Calculated properties

harmonic transition-state theory on RPBE//rev-vdW-DF2 predicts that removal of O from RhO(chd)* to leave Rh(chd)* on Rh(211), with O adsorbed on the surface (chd: 1,3-cyclohexadiene) (remark: an adsorbate's ring lies on the surface, and has nearly left its metal) has a log10 of the forward rate coefficient in s⁻¹ at 200 °C of 10.7, a log10 of the forward rate coefficient in s⁻¹ at 300 °C of 11.0 and a log10 of the forward rate coefficient in s⁻¹ at 400 °C of 11.3. harmonic transition-state theory on RPBE//rev-vdW-DF2 gives the reaction SiI3CH3* → CH3* + SiI3* on Si-terminated Mo5Si3(110) (remark: only an estimate, as no saddle converged; the reactant is unbound in this method, so this means little) a log10 of the forward rate coefficient in s⁻¹ at 200 °C of 2.8, a log10 of the forward rate coefficient in s⁻¹ at 300 °C of 4.5 and a log10 of the forward rate coefficient in s⁻¹ at 400 °C of 5.6. harmonic transition-state theory on rev-vdW-DF2 gives the (CH3)3CNH2* → CH3C(CH2)(CH3)NH2* + H* step on the (0001) facet of Ru precovered with 1.3 DMBD per nm² (1.59 nm² cell, dmbd: 2,3-dimethylbutadiene) (remark: this method missed its lab check on clean surfaces' barriers; may be too fast, as any rise to the separated fragments isn't counted) a log10 of the forward rate coefficient in s⁻¹ at 200 °C of 7.3, a log10 of the forward rate coefficient in s⁻¹ at 300 °C of 8.2 and a log10 of the forward rate coefficient in s⁻¹ at 400 °C of 8.8. harmonic transition-state theory on RPBE//rev-vdW-DF2 predicts that the reaction MoH2Cp2* → MoH2(cyclo[CCHCHCHCH])(Cp)* + H* on Si-terminated tetragonal MoSi2(112) precovered with 7.3 H per nm² (1.65 nm² cell) (remark: the surface itself rearranges; may be too fast, as any rise to the separated fragments isn't counted) has a log10 of the forward rate coefficient in s⁻¹ at 200 °C of -2.3, a log10 of the forward rate coefficient in s⁻¹ at 300 °C of 0.2 and a log10 of the forward rate coefficient in s⁻¹ at 400 °C of 2.0. harmonic transition-state theory on optB88-vdW//rev-vdW-DF2 gives the reaction Al(iPr-amd)* → Al* + iPr-amd* on Al/Cu-terminated θ-CuAl2(101) (iPr-amd: N,N'-diisopropylacetamidinate) (remark: the same calculation in rev-vdW-DF2 missed its lab check on barriers; the saddle has no imaginary mode on a rigid slab; the surface itself rearranges) a log10 of the forward rate coefficient in s⁻¹ at 200 °C of 6.2, a log10 of the forward rate coefficient in s⁻¹ at 300 °C of 7.2, a log10 of the forward rate coefficient in s⁻¹ at 400 °C of 7.9 and a log10 of the reverse rate constant in s⁻¹ at 300 °C, per site at unit coverages of 9.0. harmonic transition-state theory on rev-vdW-DF2 predicts that HCOOH* → COOH* + H* on Mo(110) precovered with 4.5 N(CH3)2/nm² (1.12 nm² surface supercell) (remark: this method missed its lab check on clean surfaces' barriers; the layer rearranges into a higher form than its reference, and a lower one may exist) has a log10 of the forward rate coefficient in s⁻¹ at 200 °C of 11.4, a log10 of the forward rate coefficient in s⁻¹ at 300 °C of 11.6, a log10 of the forward rate coefficient in s⁻¹ at 400 °C of 11.8 and a log10 of the reverse rate constant in s⁻¹ at 300 °C, per site at unit coverages of 4.9. harmonic transition-state theory on RPBE//rev-vdW-DF2 gives the reaction cyclo[CH(CH3)CH2CH2CH2CH2]* → cyclo[C(CH3)CH2CH2CH2CH2]* + H* on Hf/N-terminated HfN(100) (remark: the reactant is unbound in this method, so this means little) a log10 of the forward rate coefficient in s⁻¹ at 200 °C of -7.5, a log10 of the forward rate coefficient in s⁻¹ at 300 °C of -4.1 and a log10 of the forward rate coefficient in s⁻¹ at 400 °C of -1.8. harmonic transition-state theory on RPBE//rev-vdW-DF2 predicts that the reaction NiCp(NO)* + H* → Ni(NO)* + CpH* on Al/Ni-terminated NiAl(110) precovered with 10.7 H per nm² (0.94 nm² surface supercell) (remark: the layer rearranges into a higher form than its reference, and a lower one may exist; the path's real top is probably higher; the barrier may be too low, as DFT didn't follow the whole path; a lower path may have been missed; only an estimate, as no saddle converged; may be too fast, as any rise to the separated fragments isn't counted) has a log10(k_f/s⁻¹) at 200 °C, per site at unit coverages of -1.5, a log10(k_f/s⁻¹) at 300 °C, per site at unit coverages of 1.5 and a log10(k_f/s⁻¹) at 400 °C, per site at unit coverages of 3.5.